Q: What does LDA give for Mn2CaP2 (P-3m1)?
A: The near-Fermi-level density of states (DOS, window half-width ≈ 0.2 eV) is 0.622 states/eV per atom, the spin polarization around the Fermi energy is 15.54 % and the largest on-site spin moment is 1.895 Bohr magnetons.